Computed values

At the GGA-PBEsol level, Ca2Hf2S3O3 (Fmm2) (fixed Ca2Ti2S3O3 cell) shows an electron band mass of 0.50 m₀.

According to GGA-PBEsol, Mg5SnS4Te2 (P3m1) has an electron band mass of 0.95 m₀.

At the GGA-PBEsol level, Ga3Al2P4Sb (Imm2) (+1.5% biaxial strain parallel to (001)) shows an electron band mass of 0.18 m₀.

According to GGA-PBEsol, Ba5BiAsO2 (Cm) (fixed Ba5BiSbO2 cell) (remark: doubtful) has an electron band mass of 0.19 m₀.

At the HSEsol level, C3H6N8 (P-1) (P = 0.5 GPa) shows an electron band mass of 3.62 m₀.

According to rev-vdW-DF2, SnGeO3 (P21/m) (remark: doubtful: it relaxed to a cell whose proportions differ from the given one's by over 8%) has an electron band mass of 0.44 m₀.

At the GGA-PBEsol level, chalcopyrite silver gallium telluride (+0.5% [110] uniaxial strain) (remark: doubtful: the gap is so narrow that the bands may be inverted) shows an electron band mass of 0.03 m₀.

According to PBEsol+D3(BJ), Na4HgP2 (R-3m) (-0.75% [0001] uniaxial strain) (remark: doubtful) has an electron band mass of 0.22 m₀.

According to r2SCAN meta-GGA, Sc3InGa2Al4As10 (C2) has an electron band mass of 0.40 m₀.

At the r²SCAN+D3(BJ) level, CH7N7O4 (Pc) (-1% biaxial strain parallel to (001)) (remark: doubtful) shows an electron band mass of 6.27 m₀.

According to r2SCAN meta-GGA, K3NbO4 (I-42m) has an electron band mass of 0.65 m₀.

According to HSE06 hybrid DFT, Ta4Os2NiPdSn4 (I-4) has an electron band mass of 0.59 m₀.

According to r2SCAN meta-GGA, Ga2AlP3 (Cm) (-1% biaxial strain parallel to (010)) (remark: doubtful) has an electron band mass of 0.30 m₀.

At the GGA-PBEsol level, LaMnSbO6 (P312) shows an electron band mass of 1.12 m₀.

According to DFT-LDA, NaIn3As2Se2 (P-4m2) (fixed CuIn3As2Se2 cell) has an electron band mass of 0.07 m₀.

At the GGA-PBEsol level, 2H-copper gallium oxide (P63/mmc) shows an electron band mass of 0.47 m₀.

According to rVV10, CCl3F3Si (C2/m) has an electron band mass of 1.98 m₀.

According to MS2, GaAl5P5As (P3m1) ((0001)-plane biaxial strain: -3.6%, cell clamped out of plane) has an electron band mass of 0.32 m₀.

At the r2SCAN meta-GGA level, Cd3Hg2S5 (Imm2) (+0.75% biaxial strain parallel to (001)) shows an electron band mass of 0.09 m₀.

At the LMBJ level, In2Sc3GaN6 (Pm) shows an electron band mass of 0.48 m₀.

At the LAK level, Al5PAs4 (Imm2) (remark: doubtful) shows an electron band mass of 0.35 m₀.

According to r2SCAN meta-GGA, BeZn2Se2Te (P3m1) (+2.25% biaxial strain parallel to (10-10)) has an electron band mass of 0.15 m₀.

According to GGA-PBEsol, Pb2MoWO8 (I-4) (fixed Ba2MoWO8 cell) has an electron band mass of 1.09 m₀.

At the DFT-LDA level, Mg2YSbO6 (R3) (fixed Mg2YBiO6 cell) shows an electron band mass of 0.42 m₀.

According to r2SCAN meta-GGA, SrLu2HfO6 (R-3) has an electron band mass of 0.46 m₀.

At the WC level, KMgAsO4 (I-4) shows an electron band mass of 0.53 m₀.

According to DFT-LDA, C14H4S12 (P-1) (+1.2% biaxial strain in the (010) plane) has an electron band mass of 2.39 m₀.

According to rev-vdW-DF2, Hf2Te3SCl4 (Cm) (remark: doubtful) has an electron band mass of 0.36 m₀.

At the rVV10 level, C4H6O2 (Fdd2) shows an electron band mass of 1.66 m₀.

According to rVV10, C6H6In2F2Se4 (P-1) (at 1 GPa) has an electron band mass of 0.71 m₀.

At the optB88-vdW level, Sr3Sc2O6 (I4/mmm) (+4.5% shear strain between [100] and [001]) shows an electron band mass of 1.37 m₀.

At the N12-SX level, HP1-silicon disulfide (applied [010]–[100] shear of +1.2%) shows an electron band mass of 0.64 m₀.